DFT results

r2SCAN predicts that Bi2Ge3O9 [P63/m] has a calculated minimum direct band gap of 3.71 eV. r²SCAN+U gives TiNiTeO₆(0001) [P3̄1c] a VBM depth below vacuum of 7.26 eV. RPBE predicts that NiCeGe(101̄2) [P6₃/mmc] has a RPBE adsorption energy of H of -0.497 eV, a CO adsorption energy (RPBE) of -1.41 eV and a ΔE(*H) − ΔE(*CO) (GGA-RPBE) of 0.91 eV. HSE06 gives ZnMgGe₂P₄ [I4̄] a ΔE_f of -0.32 eV atom⁻¹. r2SCAN predicts that the (10-12) surface of LaPdAs [P63/mmc] has a surface energy γ of 0.99 J/m^2. r²SCAN+rVV10 predicts that the (001) surface of Ga4SnAs2S [I-42m] has a surface energy γ of 0.85 J/m^2. an optimally tuned hybrid (PBE-based, with a spin-orbit correction) gives La3Lu2Ga3O12 [Ia-3d] a calculated direct–fundamental bandgap difference (optimally tuned hybrid functional) of 0.00 eV. r2SCAN predicts that In₅Y₃ [Cmcm] has a modulus of rigidity of 28 GPa and an elastic modulus (E) of 73 GPa. r²SCAN+rVV10 gives Pd₂MgLi₃ [Pmm2] a ΔE_f of -0.36 eV atom⁻¹. r²SCAN+rVV10 gives TiTeS(0001) [P3m1] a surface energy γ of 0.18 J/m^2. r2SCAN predicts that Zr₃₂ON₄₀ [C2/m] (NSP calculation) has a ρ of 6.07 g/cm³, an atomisation energy per atom of 7.00 eV atom⁻¹ and a DOS at E_F of 0.086 per eV per atom. r2SCAN gives Ir₁₆CoSi₁₅ [Cm] a modulus of rigidity of 93 GPa and an elastic modulus (E) of 245 GPa. r2SCAN predicts that Sr3Ni4Ge4 [Immm] has a ρ of 6.02 g/cm³, an energy above the convex hull of competing phases of 56 meV atom⁻¹, an atomisation energy per atom of 4.06 eV atom⁻¹ and a DOS at E_F of 0.55 per eV per atom. r2SCAN gives Pt₂Ta(015) [Immm] a WF of 5.01 eV. r2SCAN predicts that Sn₃InNb₁₂(122) [Pmmm] has a surface energy γ of 1.95 J/m^2. r²SCAN+rVV10 predicts that BeAg₂GeSe₄(103) [I4̄] has a surface energy γ of 0.59 J/m^2. r2SCAN gives YCuIn [P-62m] a ρ of 7.07 g/cm³, an energy above the convex hull of competing phases of -38 meV atom⁻¹, an atomisation energy per atom of 3.98 eV atom⁻¹ and a DOS at E_F of 0.37 per eV per atom. HSE06 gives Ba4In2Te2S5 [P4/mbm] a calculated band-gap energy of 2.90 eV. PBEsol predicts that IrNi₃₁Mo₁₆ [Fmm2] has a ρ of 10.24 g/cm³, an energy above the convex hull of competing phases of 9 meV atom⁻¹ and a DOS at E_F of 0.73 per eV per atom. r2SCAN predicts that a (112̄3) slab of potassium carbonate (K₂CO₃) [P6₃/mmc] has a surface energy γ of 0.36 J/m^2. HSEsol predicts that Al₈Ga₇SiSb₁₆ [P1] has a calculated band-gap energy of 0.00 eV. OFR2 gives Co₃Mn₅ [Cmmm] a maximum local moment m_max of 2.50 μ_B, a magnetic polarization J of 0.18 T and a modulus of the electron spin polarization P(E_F) of 9 %. a hydrogen-like model (on r²SCAN+rVV10's band mass) predicts that interstitial H in NaLi2LaBi2 [P-3m1] (remark: a hydrogen-like estimate) has a deepest defect energy level (above the VBM or below the CBM, whichever is closer) of 0.01 eV and an acceptor ionization energy of 0.01 eV. r2SCAN gives TiZr₁₅Y₁₆O₅₆ [R3̄m] a ΔE_f of -3.78 eV atom⁻¹.